Simulation summary

Pt7Pd (Fm-3m)
functional: EAM (force field)
bulk modulus B$_{0}$: 285 GPa

Mg$_{3}$Sc$_{2}$Co$_{2}$ intermetallic (C2/m)
functional: MACE-MPA-0 (machine-learned potential)
bulk modulus B$_{0}$: 58 GPa

NbRu$_{8}$ intermetallic (I4/mmm)
functional: PET-OMat-S (machine-learned potential)
bulk modulus B$_{0}$: 269 GPa

zirconium tungsten tantalum silicide (ZrW$_{2}$TaSi$_{4}$) (C2/m)
functional: PET-OMat-S (machine-learned potential)
bulk modulus B$_{0}$: 167 GPa

magnesium cobalt boride (MgCo$_{2}$B$_{2}$) (I4/mmm)
functional: HSE12s
bulk modulus B$_{0}$: 161 GPa

cadmium zirconium nitride (CdZrN$_{2}$) (I4$_{1}$/amd)
functional: DFT-PBEsol
remark: doubtful: two programs disagree under PBEsol
bulk modulus B$_{0}$: 183 GPa

Cd$_{2}$Mg$_{2}$SSe$_{3}$ (P3m1)
functional: DFT-PBEsol
bulk modulus B$_{0}$: 52 GPa

Ti$_{2}$ZrTaW$_{4}$Si$_{4}$ (Amm2), same cell size and shape as Hf$_{2}$ZrTaW$_{4}$Si$_{4}$
functional: DFT-PBEsol
bulk modulus B$_{0}$: 186 GPa

TiVCr intermetallic (Imma), same cell size and shape as TiTaCr
functional: DFT-PBEsol
bulk modulus B$_{0}$: 123 GPa

lead magnesium selenide (Pb$_{3}$MgSe$_{4}$) (R$\bar{3}$m)
functional: GFN1-xTB (tight binding)
bulk modulus B$_{0}$: 81 GPa

Nb$_{3}$HfSi$_{2}$Sn$_{2}$ (P$\bar{6}$m2)
functional: PET-OMat-S (machine-learned potential)
bulk modulus B$_{0}$: 127 GPa

copper magnesium iodide (Cu$_{2}$MgI$_{4}$) (Cmmm)
functional: PET-OMAD-S+D3(BJ) (machine-learned potential)
bulk modulus B$_{0}$: 47 GPa

PtAg$_{3}$ intermetallic (I4/mmm)
functional: PET-OMat-S (machine-learned potential)
bulk modulus B$_{0}$: 119 GPa

FeCuNi$_{5}$ intermetallic (Imm2)
functional: SevenNet-0 (machine-learned potential)
bulk modulus B$_{0}$: 188 GPa

MgGeTe$_{2}$ (P4/mmm)
functional: vdW-DF-cx
bulk modulus B$_{0}$: 51 GPa

MgPd5Ga2 (I4/mmm)
functional: DFT (r2SCAN)
bulk modulus B$_{0}$: 147 GPa

strontium manganese iridium arsenide (SrMnIrAs$_{2}$) (F222)
functional: MACE-MPA-0 (machine-learned potential)
bulk modulus B$_{0}$: 71 GPa

Al$_{4}$B$_{3}$P$_{7}$ (Imm2), same cell size and shape as Al$_{4}$B$_{3}$As$_{7}$
functional: PET-OMat-S (machine-learned potential)
bulk modulus B$_{0}$: 55 GPa

IrCo$_{6}$ intermetallic (R$\bar{3}$m)
functional: SevenNet-l3i5 (machine-learned potential)
bulk modulus B$_{0}$: 207 GPa

TaCoNi$_{2}$ intermetallic (P4/mmm)
functional: HSE12s
bulk modulus B$_{0}$: 259 GPa

PNO (I2$_{1}$2$_{1}$2$_{1}$)
functional: SevenNet-l3i5 (machine-learned potential)
bulk modulus B$_{0}$: 48 GPa
experimental value: PNO (cristobalite-type, I-42d): bulk modulus 59.8 GPa (single crystal, 298 K, fourth-order Birch-Murnaghan fit to 55 GPa, single-crystal X-ray diffraction)

strontium scandium oxide (Sr$_{2}$Sc$_{2}$O$_{5}$) (P4/mmm)
functional: DFT-PBEsol
bulk modulus B$_{0}$: 122 GPa

Hg4ZnSe2Te3 (R3m)
functional: Stillinger-Weber (force field)
bulk modulus B$_{0}$: 48 GPa

tetragonal silver gallium sulfide
functional: DFT (LDA)
bulk modulus B$_{0}$: 78 GPa
experimental value: bulk modulus 66.8 GPa

Hf2Pd3Ag (P4mm)
functional: DFT (r2SCAN)
bulk modulus B$_{0}$: 164 GPa

SrRh2O6 (P-31m)
functional: DFT-PBEsol
bulk modulus B$_{0}$: 96 GPa

GaBAs2 (P-4m2)
functional: PBEsol+D3(BJ)
bulk modulus B$_{0}$: 102 GPa

Al$_{7}$PSb$_{6}$ (I$\bar{4}$m2)
functional: hybrid DFT (HSE06)
bulk modulus B$_{0}$: 60 GPa

titanium nickel silicide (TiNi$_{3}$Si$_{2}$) (C2/m)
functional: PET-OMat-S (machine-learned potential)
bulk modulus B$_{0}$: 172 GPa

Ta$_{2}$FeIr$_{3}$ intermetallic (Cmmm)
functional: DFT-PBEsol
bulk modulus B$_{0}$: 317 GPa

nickel aluminum boride (Ni$_{2}$AlB$_{2}$) (Cmmm)
functional: MACE-MPA-0 (machine-learned potential)
bulk modulus B$_{0}$: 190 GPa

CdSnHg$_{4}$Zn$_{2}$Te$_{8}$ (Cm)
functional: PET-OMat-S (machine-learned potential)
bulk modulus B$_{0}$: 23 GPa